Calculated properties

The (021) surface of FeCo2B [Pnma] was studied in r²SCAN, where its E$_{vac}$ − E$_F$ equals 4.61 eV. Al3 Co6 Fe1(10-2) surface [P2$_1$/m, monoclinic] was studied in r²SCAN, where its E$_{vac}$ − E$_F$ equals 4.81 eV. Within r²SCAN, Ga8 Ho2 Pt1(112) surface [P4/mmm, tetragonal] is found to have an E$_{vac}$ − E$_F$ of 4.06 eV. The (100) surface of Hf8ON2 [C2/m] was studied in r²SCAN+rVV10, where its E$_{vac}$ − E$_F$ equals 3.56 eV. Hf5 N4 Sc1(201) surface [C2/m, monoclinic] was studied in LDA, where its E$_{vac}$ − E$_F$ equals 4.16 eV. Within r²SCAN, L10 NiPt(201) surface is found to have an E$_{vac}$ − E$_F$ of 4.78 eV. Au6 Pd1(10-10) surface [R-3m, rhombohedral] was studied in PBEsol, where its E$_{vac}$ − E$_F$ equals 5.24 eV. Au2 La5(11-1) surface [C2/c, monoclinic] was studied in r²SCAN, where its E$_{vac}$ − E$_F$ equals 2.77 eV. The (11-20) surface of Au2Cd3 [P-3m1] was studied in r²SCAN, where its E$_{vac}$ − E$_F$ equals 4.30 eV. alpha-titanium(10-12) surface [P6$_3$/mmc, hexagonal] was studied in r²SCAN+rVV10, where its E$_{vac}$ − E$_F$ equals 3.61 eV. In experiments on Ti (P63/mmc), the work function is 4.1 eV (photoelectric). γ-titanium monoaluminide(101) surface was studied in r²SCAN+rVV10, where its E$_{vac}$ − E$_F$ equals 4.41 eV. Co2 Fe8 Ga1(010) surface [C2/m, monoclinic] was studied in r²SCAN, where its E$_{vac}$ − E$_F$ equals 3.83 eV. Within r²SCAN, P1 Ru1 Sc1(10-10) surface [P-62m, hexagonal] is found to have an E$_{vac}$ − E$_F$ of 3.56 eV. Within r²SCAN, C16 Sc1 Ta8 Ti7(1-31) surface [P-1, triclinic] is found to have an E$_{vac}$ − E$_F$ of 3.67 eV. The (321) surface of Mo5Cr4 [I4/mmm] (no spin) was studied in LDA, where its E$_{vac}$ − E$_F$ equals 4.35 eV. Ga1 Ge1 Hf2(012) surface [P2$_1$/m, monoclinic] was studied in r²SCAN, where its E$_{vac}$ − E$_F$ equals 4.40 eV.